| formula | symmetry | system | method | result |
|---|---|---|---|---|
| tetragonal BaSrCu2Se2F2 | No. 99 | substitutional nitrogen on the selenium site, at (0, 0, 0.5), Wyckoff 1a | r²SCAN with HSE06 band edges | unpaired electrons (charge +1) 0.00; unpaired electrons (charge 0) 1; unpaired electrons (charge -1) 0.00 |
| U2W3Si4 | P21/c | (010) surface, ending in UW over Si | r²SCAN | outer atoms move out from slab middle (W) -0.36 Å; outer atoms move out from slab middle (U) 0.16 Å |